We ran transition-state theory with Eckart tunneling on ωB97M-V//ωB97X-D3(BJ) on the gas-phase abstraction SnCl2 + CH3 → SnCl + CH3Cl and found that its log10 of the reaction efficiency k/k_coll at 100 °C in the high-pressure limit is -14.0, its log10 of the reaction efficiency k/k_coll at 200 °C in the high-pressure limit is -11.8, its log10 of the reaction efficiency k/k_coll at 300 °C in the high-pressure limit is -10.4 and its log10 of the reaction efficiency k/k_coll at 400 °C in the high-pressure limit is -9.3. We ran transition-state theory with Eckart tunneling on ωB97M-V//ωB97X-D3(BJ) on the gas-phase protolysis BH2CH3 + H2 → BH3 + CH4 (remark: this method missed its lab check on rates) and found that its log10 of the reaction efficiency k/k_coll at 100 °C in the high-pressure limit is -14.2, its log10 of the reaction efficiency k/k_coll at 200 °C in the high-pressure limit is -12.1, its log10 of the reaction efficiency k/k_coll at 300 °C in the high-pressure limit is -10.8 and its log10 of the reaction efficiency k/k_coll at 400 °C in the high-pressure limit is -9.8. We ran transition-state theory with Eckart tunneling on ωB97M-V//ωB97X-D3(BJ) on the gas-phase protolysis BBr3 + (CH3)2NNH2 → BBr2NHN(CH3)2 + HBr (remark: this method missed its lab check on rates; overstated, as the saddle lies below the reactants) and found that its log10 of the reaction efficiency k/k_coll at 100 °C in the high-pressure limit is -4.6, its log10 of the reaction efficiency k/k_coll at 200 °C in the high-pressure limit is -5.0, its log10 of the reaction efficiency k/k_coll at 300 °C in the high-pressure limit is -5.2 and its log10 of the reaction efficiency k/k_coll at 400 °C in the high-pressure limit is -5.3. When the protonolysis reaction SiH3N(CH3)2(g) + (CH3)2NNH2(g) → SiH3NHN(CH3)2(g) + HN(CH3)2(g) is calculated with transition-state theory with Eckart tunneling on ωB97M-V//ωB97X-D3(BJ) (remark: this method missed its lab check on rates), the log10 of the reaction efficiency k/k_coll at 100 °C in the high-pressure limit is -19.4, the log10 of the reaction efficiency k/k_coll at 200 °C in the high-pressure limit is -16.9, the log10 of the reaction efficiency k/k_coll at 300 °C in the high-pressure limit is -15.1 and the log10 of the reaction efficiency k/k_coll at 400 °C in the high-pressure limit is -13.9. When the abstraction reaction NH2 + Cu(Me-amd) → NH3 + Cu(CH3NC(CH3)NCH2) (gas phase) (Me-amd: N,N'-dimethylacetamidinate) is calculated with transition-state theory with Eckart tunneling on ωB97M-V//ωB97X-D3(BJ) (remark: not checked against measurements; in ωB97M-V at 300 °C it's limited by collisions, so only an upper bound; overstated, as the saddle lies below the reactants; the pair may be trapped as a complex), the log10 of the reaction efficiency k/k_coll at 100 °C in the high-pressure limit is 0.0, the log10 of the reaction efficiency k/k_coll at 200 °C in the high-pressure limit is 0.0, the log10 of the reaction efficiency k/k_coll at 300 °C in the high-pressure limit is 0.0 and the log10 of the reaction efficiency k/k_coll at 400 °C in the high-pressure limit is 0.0. When the gas-phase protolysis Rh(CH2CHCHCH2)Cp + HCl → Rh(CH2CHCHCH2)Cl + CpH is calculated with transition-state theory with Eckart tunneling on ωB97M-V//ωB97X-D3(BJ) (remark: this method missed its lab check on rates; part of the path wasn't followed, so the barrier may be higher), the log10 of the reaction efficiency k/k_coll at 100 °C in the high-pressure limit is -18.6, the log10 of the reaction efficiency k/k_coll at 200 °C in the high-pressure limit is -15.5, the log10 of the reaction efficiency k/k_coll at 300 °C in the high-pressure limit is -13.5 and the log10 of the reaction efficiency k/k_coll at 400 °C in the high-pressure limit is -12.0. When the gas-phase abstraction by NH2 from the nickel complex Ni(tmeda)Cl2, yielding Ni(CH3N(CH3)CH2CHN(CH3)CH3)Cl2 and NH3 (tmeda: tetramethylethylenediamine) is calculated with transition-state theory with Eckart tunneling on ωB97M-V//ωB97X-D3(BJ) (remark: not checked against measurements; spin-contaminated), the log10 of the reaction efficiency k/k_coll at 100 °C in the high-pressure limit is -19.6, the log10 of the reaction efficiency k/k_coll at 200 °C in the high-pressure limit is -16.6, the log10 of the reaction efficiency k/k_coll at 300 °C in the high-pressure limit is -14.5 and the log10 of the reaction efficiency k/k_coll at 400 °C in the high-pressure limit is -13.1. When the gas-phase protolysis Sc(Me-amd)Cp2 + N2H4 → Sc(NH2NH)Cp2 + HMe-amd (HMe-amd: N,N'-dimethylacetamidine, Me-amd: N,N'-dimethylacetamidinate) is calculated with transition-state theory with Eckart tunneling on ωB97M-V//ωB97X-D3(BJ) (remark: this method missed its lab check on rates; overstated, as the saddle lies below the reactants), the log10 of the reaction efficiency k/k_coll at 100 °C in the high-pressure limit is -8.9, the log10 of the reaction efficiency k/k_coll at 200 °C in the high-pressure limit is -6.9, the log10 of the reaction efficiency k/k_coll at 300 °C in the high-pressure limit is -6.3 and the log10 of the reaction efficiency k/k_coll at 400 °C in the high-pressure limit is -6.3. We ran transition-state theory with Eckart tunneling on ωB97M-V//ωB97X-D3(BJ) on PtCl2(CO)2 + HF → PtHCl2F(CO)2 (gas phase, oxidative addition) (remark: this method missed its lab check on rates; a far lower saddle may exist; may be far slower at low pressure) and found that its log10 of the reaction efficiency k/k_coll at 100 °C in the high-pressure limit is -45.4, its log10 of the reaction efficiency k/k_coll at 200 °C in the high-pressure limit is -36.7, its log10 of the reaction efficiency k/k_coll at 300 °C in the high-pressure limit is -30.9 and its log10 of the reaction efficiency k/k_coll at 400 °C in the high-pressure limit is -26.8. When RhCl3 + Si2H6 → Rh(SiH3)2Cl3 (gas phase, oxidative addition) is calculated with transition-state theory with Eckart tunneling on ωB97M-V//ωB97X-D3(BJ) (remark: this method missed its lab check on rates; in ωB97M-V at 300 °C it's limited by collisions, so only an upper bound; a ground state's spin is unsure; one step's saddle wasn't found in DFT; needs a change of spin, so may be far slower; overstated, as the saddle lies below the reactants; may be far slower at low pressure; a path in another spin may be far faster), the common logarithm of the high-pressure-limit reaction probability per collision at 100 °C on the triplet potential energy surface is 0.0, the common logarithm of the high-pressure-limit reaction probability per collision at 200 °C on the triplet potential energy surface is 0.0, the common logarithm of the high-pressure-limit reaction probability per collision at 300 °C on the triplet potential energy surface is 0.0 and the common logarithm of the high-pressure-limit reaction probability per collision at 400 °C on the triplet potential energy surface is -0.1. When the gas-phase reaction Hf(CH3)2Cp2 + cyclo[OSiH2OSiH2OSiH2OSiH2] → Hf(OSiH2OSiH2OSiH2OSiH2(cyclo[CHCHCHCHCH]))(CH3)2Cp (second reactant: a molecular model of a siloxane ring of four Si; surface modeled: silica) is calculated with transition-state theory with Eckart tunneling on ωB97M-V//ωB97X-D3(BJ) (remark: not checked against measurements; another of the model's groups binds in the highest saddle, which may lie too low), the log10 of the reaction efficiency k/k_coll at 100 °C in the high-pressure limit is -29.6, the log10 of the reaction efficiency k/k_coll at 200 °C in the high-pressure limit is -24.9, the log10 of the reaction efficiency k/k_coll at 300 °C in the high-pressure limit is -21.9 and the log10 of the reaction efficiency k/k_coll at 400 °C in the high-pressure limit is -19.7. We ran transition-state theory with Eckart tunneling on ωB97M-V//ωB97X-D3(BJ) on the gas-phase ligand-exchange reaction TaF5 + In(CH3)3 → Ta(CH3)F4 + In(CH3)2F (remark: not checked against measurements; in ωB97M-V at 300 °C it's limited by the products' separation, so only an upper bound; overstated, as the saddle lies below the reactants) and found that its log10 of the reaction efficiency k/k_coll at 100 °C in the high-pressure limit is -6.0, its log10 of the reaction efficiency k/k_coll at 200 °C in the high-pressure limit is -4.6, its log10 of the reaction efficiency k/k_coll at 300 °C in the high-pressure limit is -3.8 and its log10 of the reaction efficiency k/k_coll at 400 °C in the high-pressure limit is -3.1. We ran transition-state theory with Eckart tunneling on ωB97M-V//ωB97X-D3(BJ) on the gas-phase protolysis MoH2(EtCp)2 + HCOOH → MoH2(EtCp)(HCOO) + EtCpH (EtCpH: 1-ethylcyclopentadiene) (remark: this method missed its lab check on rates) and found that its log10 of the reaction efficiency k/k_coll at 100 °C in the high-pressure limit is -25.6, its log10 of the reaction efficiency k/k_coll at 200 °C in the high-pressure limit is -21.5, its log10 of the reaction efficiency k/k_coll at 300 °C in the high-pressure limit is -18.8 and its log10 of the reaction efficiency k/k_coll at 400 °C in the high-pressure limit is -16.8. We ran transition-state theory with Eckart tunneling on ωB97M-V//ωB97X-D3(BJ) on the gas-phase protonolysis MoO2F2 + HN(CH3)2 → MoO2(N(CH3)2)F + HF (remark: this method missed its lab check on rates) and found that its log10 of the reaction efficiency k/k_coll at 100 °C in the high-pressure limit is -9.1, its log10 of the reaction efficiency k/k_coll at 200 °C in the high-pressure limit is -8.3, its log10 of the reaction efficiency k/k_coll at 300 °C in the high-pressure limit is -7.8 and its log10 of the reaction efficiency k/k_coll at 400 °C in the high-pressure limit is -7.4. When the gas-phase abstraction reaction between Cu(Me-amd) and oxygen atoms producing Cu(CH3NC(CH2)NCH3) plus OH (Me-amd: N,N'-dimethylacetamidinate) is calculated with transition-state theory with Eckart tunneling on ωB97M-V//ωB97X-D3(BJ) (remark: not checked against measurements; in ωB97M-V at 300 °C it's limited by collisions, so only an upper bound; overstated, as the saddle lies below the reactants; the pair may be trapped as a complex), the log10 of the reaction efficiency k/k_coll at 100 °C in the high-pressure limit is 0.0, the log10 of the reaction efficiency k/k_coll at 200 °C in the high-pressure limit is 0.0, the log10 of the reaction efficiency k/k_coll at 300 °C in the high-pressure limit is 0.0 and the log10 of the reaction efficiency k/k_coll at 400 °C in the high-pressure limit is 0.0. We ran transition-state theory with Eckart tunneling on ωB97M-V//ωB97X-D3(BJ) on the gas-phase ligand exchange B(CH3)3 + SiH3N(CH3)2 → B(CH3)2(N(CH3)2) + SiH3CH3 (remark: not checked against measurements) and found that its log10 of the reaction efficiency k/k_coll at 100 °C in the high-pressure limit is -19.9, its log10 of the reaction efficiency k/k_coll at 200 °C in the high-pressure limit is -17.3, its log10 of the reaction efficiency k/k_coll at 300 °C in the high-pressure limit is -15.5 and its log10 of the reaction efficiency k/k_coll at 400 °C in the high-pressure limit is -14.2. We ran transition-state theory with Eckart tunneling on ωB97M-V//ωB97X-D3(BJ) on the gas-phase ligand exchange Ru(Me-amd)2(CO)2 + SiH2I2 → Ru(Me-amd)I(CO)2 + SiH2IN(C(CH3)(NCH3))(CH3) (Me-amd: N,N'-dimethylacetamidinate) (remark: not checked against measurements; overstated, as the saddle lies below the reactants) and found that its log10 of the reaction efficiency k/k_coll at 100 °C in the high-pressure limit is -5.8, its log10 of the reaction efficiency k/k_coll at 200 °C in the high-pressure limit is -6.2, its log10 of the reaction efficiency k/k_coll at 300 °C in the high-pressure limit is -6.5 and its log10 of the reaction efficiency k/k_coll at 400 °C in the high-pressure limit is -6.6. We ran transition-state theory with Eckart tunneling on ωB97M-V//ωB97X-D3(BJ) on the VOCl2 + CH3Cl abstraction channel of the gas-phase VOCl3 + CH3 reaction (remark: not checked against measurements) and found that its log10 of the reaction efficiency k/k_coll at 100 °C in the high-pressure limit is -5.5, its log10 of the reaction efficiency k/k_coll at 200 °C in the high-pressure limit is -5.0, its log10 of the reaction efficiency k/k_coll at 300 °C in the high-pressure limit is -4.6 and its log10 of the reaction efficiency k/k_coll at 400 °C in the high-pressure limit is -4.4. We ran transition-state theory with Eckart tunneling on ωB97M-V//ωB97X-D3(BJ) on the gas-phase abstraction Sc(N(CH3)2)3 + NH2 → Sc(CH3NCH2)(N(CH3)2)2 + NH3 (remark: not checked against measurements; in ωB97M-V at 300 °C it's limited by collisions, so only an upper bound; overstated, as the saddle lies below the reactants) and found that its log10 of the reaction efficiency k/k_coll at 100 °C in the high-pressure limit is 0.0, its log10 of the reaction efficiency k/k_coll at 200 °C in the high-pressure limit is 0.0, its log10 of the reaction efficiency k/k_coll at 300 °C in the high-pressure limit is 0.0 and its log10 of the reaction efficiency k/k_coll at 400 °C in the high-pressure limit is 0.0. We ran transition-state theory with Eckart tunneling on ωB97M-V//ωB97X-D3(BJ) on the gas-phase ligand exchange WH2Cp2 + SiH2I2 → WHCp2I + SiH3I (remark: not checked against measurements; part of the path wasn't followed, so the barrier may be higher) and found that its log10 of the reaction efficiency k/k_coll at 100 °C in the high-pressure limit is -20.0, its log10 of the reaction efficiency k/k_coll at 200 °C in the high-pressure limit is -17.0, its log10 of the reaction efficiency k/k_coll at 300 °C in the high-pressure limit is -15.0 and its log10 of the reaction efficiency k/k_coll at 400 °C in the high-pressure limit is -13.6. When the gas-phase abstraction Ru(Me-amd)2(CO)2 + CH3 → Ru(CH3NC(CH2)NCH3)(Me-amd)(CO)2 + CH4 (Me-amd: N,N'-dimethylacetamidinate) is calculated with transition-state theory with Eckart tunneling on ωB97M-V//ωB97X-D3(BJ) (remark: not checked against measurements), the log10 of the reaction efficiency k/k_coll at 100 °C in the high-pressure limit is -9.2, the log10 of the reaction efficiency k/k_coll at 200 °C in the high-pressure limit is -8.3, the log10 of the reaction efficiency k/k_coll at 300 °C in the high-pressure limit is -7.6 and the log10 of the reaction efficiency k/k_coll at 400 °C in the high-pressure limit is -7.1. We ran transition-state theory with Eckart tunneling on ωB97M-V//ωB97X-D3(BJ) on the gas-phase ligand exchange SiH3N(CH3)2 + CH3SH → SiH2(N(CH3)2)(SCH3) + H2 (remark: this method missed its lab check on rates) and found that its log10 of the reaction efficiency k/k_coll at 100 °C in the high-pressure limit is -27.9, its log10 of the reaction efficiency k/k_coll at 200 °C in the high-pressure limit is -23.2, its log10 of the reaction efficiency k/k_coll at 300 °C in the high-pressure limit is -20.2 and its log10 of the reaction efficiency k/k_coll at 400 °C in the high-pressure limit is -18.0. We ran transition-state theory with Eckart tunneling on ωB97M-V//ωB97X-D3(BJ) on the gas-phase protolysis Sc(Me-amd)Cp2 + CH3OH → Sc(CH3O)Cp2 + HMe-amd (HMe-amd: N,N'-dimethylacetamidine, Me-amd: N,N'-dimethylacetamidinate) (remark: this method missed its lab check on rates; overstated, as the saddle lies below the reactants) and found that its log10 of the reaction efficiency k/k_coll at 100 °C in the high-pressure limit is -5.3, its log10 of the reaction efficiency k/k_coll at 200 °C in the high-pressure limit is -5.6, its log10 of the reaction efficiency k/k_coll at 300 °C in the high-pressure limit is -5.7 and its log10 of the reaction efficiency k/k_coll at 400 °C in the high-pressure limit is -5.8. When the protonolysis reaction BCl2CH3(g) + HCl(g) → BCl3(g) + CH4(g) is calculated with transition-state theory with Eckart tunneling on ωB97M-V//ωB97X-D3(BJ) (remark: this method missed its lab check on rates), the log10 of the reaction efficiency k/k_coll at 100 °C in the high-pressure limit is -22.6, the log10 of the reaction efficiency k/k_coll at 200 °C in the high-pressure limit is -18.7, the log10 of the reaction efficiency k/k_coll at 300 °C in the high-pressure limit is -16.2 and the log10 of the reaction efficiency k/k_coll at 400 °C in the high-pressure limit is -14.3. When the gas-phase reaction CpRh(C4H6) + CH3SH → Rh(CH2CHCHCH2)(CH3S) + C5H6 is calculated with transition-state theory with Eckart tunneling on ωB97M-V//ωB97X-D3(BJ) (remark: this method missed its lab check on rates; part of the path wasn't followed, so the barrier may be higher), the log10 of the reaction efficiency k/k_coll at 100 °C in the high-pressure limit is -19.8, the log10 of the reaction efficiency k/k_coll at 200 °C in the high-pressure limit is -16.8, the log10 of the reaction efficiency k/k_coll at 300 °C in the high-pressure limit is -14.8 and the log10 of the reaction efficiency k/k_coll at 400 °C in the high-pressure limit is -13.3. We ran transition-state theory with Eckart tunneling on ωB97M-V//ωB97X-D3(BJ) on the gas-phase ligand exchange MoO2(acac)2 + Al(CH3)2Cl → MoO2(acac)Cl + Al(acac)(CH3)2 (acac: acetylacetonate) (remark: not checked against measurements; overstated, as the saddle lies below the reactants) and found that its log10 of the reaction efficiency k/k_coll at 100 °C in the high-pressure limit is 0.0, its log10 of the reaction efficiency k/k_coll at 200 °C in the high-pressure limit is -0.2, its log10 of the reaction efficiency k/k_coll at 300 °C in the high-pressure limit is -1.0 and its log10 of the reaction efficiency k/k_coll at 400 °C in the high-pressure limit is -1.8. We ran transition-state theory with Eckart tunneling on ωB97M-V//ωB97X-D3(BJ) on the gas-phase protolysis MoH2Cp2 + (CH3)2NNH2 → MoH(CH3N(CH3)NH)Cp2 + H2 (remark: this method missed its lab check on rates) and found that its log10 of the reaction efficiency k/k_coll at 100 °C in the high-pressure limit is -42.5, its log10 of the reaction efficiency k/k_coll at 200 °C in the high-pressure limit is -34.8, its log10 of the reaction efficiency k/k_coll at 300 °C in the high-pressure limit is -29.8 and its log10 of the reaction efficiency k/k_coll at 400 °C in the high-pressure limit is -26.2. When the gas-phase ligand-exchange reaction ZrCl4 + GeH4 → ZrHCl3 + GeH3Cl is calculated with transition-state theory with Eckart tunneling on ωB97M-V//ωB97X-D3(BJ) (remark: not checked against measurements), the log10 of the reaction efficiency k/k_coll at 100 °C in the high-pressure limit is -23.6, the log10 of the reaction efficiency k/k_coll at 200 °C in the high-pressure limit is -19.4, the log10 of the reaction efficiency k/k_coll at 300 °C in the high-pressure limit is -16.6 and the log10 of the reaction efficiency k/k_coll at 400 °C in the high-pressure limit is -14.6. We ran transition-state theory with Eckart tunneling on ωB97M-V//ωB97X-D3(BJ) on the gas-phase reaction Hf(CH3O)(MeCp)2(CH3) + HOSiH2OSiH2OH → Hf(OSiH2OSiH2OH)(MeCp)2(CH3) + CH3OH (path: proton relay through the neighboring OH; second reactant: a molecular model of a pair of neighbouring silanols; surface modeled: silica) (remark: not checked against measurements; the direct proton transfer may be lower; overstated, as the saddle lies below the reactants) and found that its log10 of the reaction efficiency k/k_coll at 100 °C in the high-pressure limit is -8.7, its log10 of the reaction efficiency k/k_coll at 200 °C in the high-pressure limit is -8.9, its log10 of the reaction efficiency k/k_coll at 300 °C in the high-pressure limit is -9.0 and its log10 of the reaction efficiency k/k_coll at 400 °C in the high-pressure limit is -9.0. We ran transition-state theory with Eckart tunneling on ωB97M-V//ωB97X-D3(BJ) on the gas-phase protolysis Pt(CH2CHCH2)2 + CH3SH → Pt(CH2CHCH2)(CH3S) + CH3CHCH2 (remark: this method missed its lab check on rates) and found that its log10 of the reaction efficiency k/k_coll at 100 °C in the high-pressure limit is -7.2, its log10 of the reaction efficiency k/k_coll at 200 °C in the high-pressure limit is -6.8, its log10 of the reaction efficiency k/k_coll at 300 °C in the high-pressure limit is -6.5 and its log10 of the reaction efficiency k/k_coll at 400 °C in the high-pressure limit is -6.3. We ran transition-state theory with Eckart tunneling on ωB97M-V//ωB97X-D3(BJ) on the gas-phase protolysis NiCl2 + PH3 → Ni(PH2)Cl + HCl (remark: this method missed its lab check on rates) and found that its log10 of the reaction efficiency k/k_coll at 100 °C in the high-pressure limit is -14.4, its log10 of the reaction efficiency k/k_coll at 200 °C in the high-pressure limit is -11.9, its log10 of the reaction efficiency k/k_coll at 300 °C in the high-pressure limit is -10.3 and its log10 of the reaction efficiency k/k_coll at 400 °C in the high-pressure limit is -9.1. When the gas-phase ligand-exchange reaction BBr(CH2CH3)2 + Zn(C2H5)2 → B(CH2CH3)3 + Zn(C2H5)Br is calculated with transition-state theory with Eckart tunneling on ωB97M-V//ωB97X-D3(BJ) (remark: not checked against measurements; overstated, as the saddle lies below the reactants), the log10 of the reaction efficiency k/k_coll at 100 °C in the high-pressure limit is -7.1, the log10 of the reaction efficiency k/k_coll at 200 °C in the high-pressure limit is -7.1, the log10 of the reaction efficiency k/k_coll at 300 °C in the high-pressure limit is -7.1 and the log10 of the reaction efficiency k/k_coll at 400 °C in the high-pressure limit is -7.0.